First-principles data

formula  space group  case  method  remark  result
amorphous In-Ga-Zn oxide (In:Ga:Zn = 5:1:3)  -  O atom (bonded to 3 In and 1 Zn; 3.02 Å from the defect) at interstitial H (charge -1; as a hydroxyl; nearest metals Zn at 2.6 Å, In at 2.6 Å, Ga at 2.6 Å, Zn at 2.6 Å and Ga at 2.7 Å)  LAK on r2SCAN geometries  such values missed their lab check; a learned potential made the glass; it may ionize in a larger cell; metals trap two of the electrons, and in HSE06 such forms are almost never as stable as charge +1; includes a lasting rearrangement of the glass  C_Q (e²qQ/h) of ¹⁷O 1.95 MHz
reaction Ru(CH3)(Cp)* → Ru(CH3)* + (Cp)* on Ru(0001)  -  -  harmonic transition-state theory on RPBE//rev-vdW-DF2  an adsorbate's ring lies on the surface, and has nearly left its metal; DFT didn't follow the whole path  log10 kf(200 °C) in s⁻¹ 8.9; log10 kf(300 °C) in s⁻¹ 9.6; log10 kf(400 °C) in s⁻¹ 10.2
Ta₂N  No. 162  V_Ta–Ar complex, Ar next to 4 N and 5 Ta, including the vacancy's formation, Ar taken from Ar gas, removed Ta referred to the pure element  DFT-r2SCAN  not checked against measurements  dissolution energy neglecting zero-point vibrations 7.90 eV; zero-point-corrected energy of solution ΔE_sol 7.95 eV
substitutional S on the Cu site at the coincidence-site interface of Al-terminated θ-CuAl₂(001) and N-terminated WC-structured TaN(0001)  -  one solute atom per 1.08 nm², matched at 3:15 surface cells, rotated by 15°, TaN strained by 0.1% and -3.7%  DFT-r2SCAN  not checked against measurements; an idealized interface, with no sites tried inside the TaN; the solute relaxes over 1 Å off that site  segregation energy from its most stable form, off the lattice sites beside an empty Cu site, in bulk CuAl2 (negative if bound) (most stable site) -1.72 eV
bare (110) surface of NiAl  -  ordered monolayer of the phosphonic acid C18H39O3P (R-PO(OH)2 → RPO3H* + ½ H2, R = octadecyl), 4.33 molecules per nm², 1 per cell  optB88-vdW on rev-vdW-DF2 geometries  not checked against measurements; noisy by about 0.05 eV  bare-substrate work function 4.91 eV
α-cristobalite SiO2(101) with 4.9 single silanols per nm²  -  etch step (*O)SiF3 + HCl(g) + H2O(g) → *OH + H2O(g) + SiClF3(g) (HCl breaking the last Si-O back bond, with H2O as the proton's relay; once the site has reacted with 2 HF), 1.63 nm² cell  r2SCAN+rVV10  not checked against measurements; a proton is already shared or passed in the adsorbed state  energy change on co-adsorbing the two unreacted molecules (negative means bound) -1.26 eV
In-substituted 4H-SiC (P63mc, dopant concentration 3.8×10²⁰ cm⁻³, 0.781% of C positions)  -  periodic array of neutral dopants, site beside 4 Si (hexagonal), at the undoped r2SCAN lattice, site symmetry 3m, no spin-orbit coupling  LAK on r2SCAN geometries  not checked against measurements; another form is close in energy, and other methods may prefer it  calculated bandgap shift upon doping, measured between the host-like band edges 0.030 eV
Nb₄N₃  No. 139  vacancy-assisted magnesium migration, on Nb's site, paired with a vacancy of Nb  PBEsol on r2SCAN geometries  not checked against measurements; activation energies built on it missed their lab check  Em in the (001) plane 3.50 eV; upper bound on the migration barrier for three-dimensional diffusion 4.60 eV; E_saddle,max (solute hops) − E_min (solute–vacancy pair) 2.48 eV
amorphous In-Ga-Zn-O (In:Ga:Zn = 2:1:2)  -  O atom (bonded to 3 In; 1.47 Å from the defect) at interstitial H (charge +1; as a hydroxyl; nearest metals In at 2.6 Å, In at 2.7 Å, Ga at 2.7 Å, In at 2.8 Å and In at 3.0 Å)  LAK on r2SCAN geometries  such values missed their lab check; a learned potential made the glass  C_Q (e²qQ/h) of ¹⁷O 2.40 MHz
bare tetragonal SrTiO3(001), TiO2-ended  -  ordered monolayer of the phosphonic acid C6H7O3P (R-PO(OH)2 → RPO3H* + H*, R = phenyl, H* on a surface anion)  rev-vdW-DF2  this kind of calculation missed its lab check; at one density or more, not every molecule is bonded to the surface; at one density or more, protons moved, so the layer isn't quite the equation's product  surface coverage that minimizes the energy per molecule (out of 2.2, 3.3 and 4.95) 3.30 molecules/nm²
InN(000-1)-(2×2)-In_ad, clean surface  -  reaction HCl(g) → Cl* + H* (dissociative adsorption; Cl goes to the In adatom and H to the N rest atom) at an adatom and the nearest rest atom (bare In and bare N), 1.30 nm² cell  r2SCAN+rVV10  -  Cl-In internuclear distance across the new bond in the optimized product structure 2.34 Å; H-N internuclear distance across the new bond in the optimized product structure 1.02 Å
metal-ferroelectric-metal stack of (001)-oriented Pca2_1 Hf₀.₅Zr₀.₅O₂ and Si-terminated CoSi₂(001) at zero bias  -  8 cation planes thick, ordered alloy, fluorite-type CoSi2 strained to fit the film, abrupt single-domain model, polarization counted from cubic fluorite, with 1/2 O removed and 1/2 N added for each outermost cation at its top interface, polarized away from the top interface, planes counted from the interface that the polarization points away from  r2SCAN+rVV10  not checked against measurements; the electrode is strained by up to 5.1%  cation ⟨q_Bader⟩ in cation layer 1 2.52 e; cation ⟨q_Bader⟩ in cation layer 2 2.67 e; cation ⟨q_Bader⟩ in cation layer 3 2.67 e; cation ⟨q_Bader⟩ in cation layer 4 2.67 e; cation ⟨q_Bader⟩ in cation layer 5 2.67 e; cation ⟨q_Bader⟩ in cation layer 6 2.67 e